Simulation summary

Na2MgSnTe4 in I222, No. 23 was studied in r2SCAN+rVV10, where its calculated min. direct gap equals 0.98 eV.
Within r2SCAN meta-GGA, MnCo3Al2 in P4/mmm is found to have a ρ of 6.90 g/cc, an energy above the convex hull of competing phases of 29 meV per atom, an E_coh of 4.48 eV per atom and a density of states at the Fermi energy of 0.34 per eV per atom.
The (101) surface plane of KCdCl3 in Pnma, No. 62 was studied in r2SCAN+rVV10, where its surface energy γ equals 0.28 J/m².
Ti8C7N in Fm-3m, No. 225 was studied in r2SCAN meta-GGA, where its ρ equals 4.97 g/cc, its energy above the convex hull of competing phases equals -4 meV per atom, its E_coh equals 7.10 eV per atom and its density of states at the Fermi energy equals 0.16 per eV per atom.
Mo2TeSe3 in Cmce was studied in r2SCAN+D4, where its formation energy per atom equals -0.63 eV per atom.
FePdSb6 in C2/m, No. 12 was studied in r2SCAN+rVV10, where its net magnetic moment μ equals 0.00 μB per atom.
OsAl6 in Cmcm, No. 63 was studied in r2SCAN meta-GGA, where its transport spin polarisation P_t (negative for minority spin) equals 0.00 %, its ħω_p (minimum over directions) equals 1.84 eV, its ħω_p (largest principal component) equals 4.15 eV, its ρλ equals 26.0 10⁻¹⁶ Ω m², its best-axis resistivity scaling figure of merit ρ_0 × λ equals 17.2 10⁻¹⁶ Ω m² and its ρ_0λ along the worst transport axis equals 63.8 10⁻¹⁶ Ω m².
The (20-1) surface plane of ordered TiGe0.25Si1.75 in P-1, No. 2 was studied in r2SCAN+rVV10, where its vacuum work function equals 4.53 eV.
Within r2SCAN+rVV10, the (11-20) surface plane of ZnInAsTe in R3m, No. 160 is found to have an EA (semi-local DFT) of 4.43 eV and an ionization potential (semilocal DFT) of 5.20 eV.
Hg7In32CrSe24 in P1 was studied in r2SCAN+rVV10, where its ρ equals 6.49 g/cc, its energy above the convex hull of competing phases equals 119 meV per atom, its E_coh equals 2.86 eV per atom and its density of states at the Fermi energy equals 0.15 per eV per atom.
H at an interstitial site (H_i) in NiPt3Si4 in P21/m, No. 11 was studied in DFT-LDA, where its E_b of one added H atom equals -0.93 eV, its ΔV on adding one H atom equals 3.9 Å^3 and its M_tot(host cell + one H atom) − M_tot(host cell) equals 0.00 μ_B.
The (02-21) surface plane of (SF6)(SeF6)7 in R-3, No. 148 was studied in r2SCAN+rVV10, where its surface energy γ equals 0.12 J/m².
Ni7Pt4 in P-1 was studied in r2SCAN meta-GGA, where its largest site-resolved magnetic moment equals 0.95 μ_B, its μ_0M equals 0.60 T, its absolute spin polarisation at the Fermi level equals 64 % and its FM stabilisation energy against the most favourable competing order equals 36 meV per magnetic atom.
Within r2SCAN+rVV10, Cd2ZnSe2S in Cmc21 is found to have a ρ of 5.31 g/cc, an energy above the convex hull of competing phases of 22 meV per atom and an E_coh of 2.91 eV per atom.
LiZr16As15 in Im-3m, No. 229 was studied in r2SCAN meta-GGA, where its net magnetic moment μ equals 0.00 μB per atom.
Within r2SCAN+rVV10, NaCl-type BaSe is found to have a ρ of 4.98 g/cc, an energy above the convex hull of competing phases of -340 meV per atom and an E_coh of 4.86 eV per atom. Experimentally, BaSe (Fm-3m) has a density of 5.02 g/cm³ (cubic, 298 K) and a cohesive energy of 186 kcal/mol (six-coordinate structure).
Within r2SCAN+rVV10, Ca2Zn5Ge in P21/m is found to have a bulk elastic modulus of 64 GPa.
chalcopyrite CdSnP2 was studied in r2SCAN meta-GGA, where its shear modulus G equals 31.5 GPa and its modulus of elasticity equals 81.4 GPa.
CaCN2 in R-3m was studied in HSE06 hybrid DFT, where its minimum direct CB1–CB2 splitting near the CBM (HSE06, up to 5 eV) equals 2.70 eV.
Within G₀W₀@r2SCAN, with the vacuum from r2SCAN, the (11-20) surface of Mg3TeO6 in R-3 (remark: about 0.6 eV more on a face of like energy) is found to have an electron affinity χ at the G_0W_0 level of 1.52 eV and an E_vac − E_VBM (G0W0, lowest-energy surface) of 7.87 eV.
Ba5(BO3)3Cl in C2221, No. 20 was studied in the study of doping limits (r2SCAN, against HSE06's band edges), where its lowest Fermi level attainable by p-type doping, referenced to the VBM equals 0.69 eV.
Within r2SCAN meta-GGA, Gd3Cu3Sb4 in I-43d is found to have a shear modulus G of 54 GPa and a modulus of elasticity of 132 GPa.
Within r2SCAN+U, without spin-orbit coupling, over all directions, Bi2NiO6 in P42/mnm, No. 136 is found to have a m_e* of 0.45 m₀.
Ti3Se4 in C2/m was studied in r2SCAN+rVV10, where its formation energy per atom equals -1.37 eV per atom.